r2SCAN with a full core hole gives a random O atom in amorphous In-Ga-Zn-O (In:Ga:Zn = 1:1:2) (in the absence of defects) (remark: such values missed their lab check; a learned potential made the glass) an onset energy of oxygen K-shell absorption (0.25 Mb crossing, 1 eV spectral broadening, calibrated with the measured ZnO peak, average of the 3 atoms with bonds to 1 Ga and 3 Zn) of 532.49 eV, an O K-edge XAS onset energy averaged over the 5 sites coordinated by 2 In, 1 Ga and 1 Zn (at a cross section of 0.25 Mb, broadened by 1 eV, aligned to the experimental ZnO peak) of 532.22 eV, an onset energy of oxygen K-shell absorption (0.25 Mb crossing, 1 eV spectral broadening, calibrated with the measured ZnO peak, average of the 6 atoms with bonds to 2 In and 2 Zn) of 531.69 eV, an onset energy of oxygen K-shell absorption (0.25 Mb crossing, 1 eV spectral broadening, calibrated with the measured ZnO peak, average of the 3 atoms with bonds to 3 In and 1 Zn) of 531.54 eV, an O K-edge XAS onset energy averaged over the 7 sites coordinated by 1 In, 1 Ga and 1 Zn (at a cross section of 0.25 Mb, broadened by 1 eV, aligned to the experimental ZnO peak) of 531.93 eV and an O K-edge XAS onset energy averaged over the 6 sites coordinated by 1 In, 1 Ga and 2 Zn (at a cross section of 0.25 Mb, broadened by 1 eV, aligned to the experimental ZnO peak) of 532.26 eV.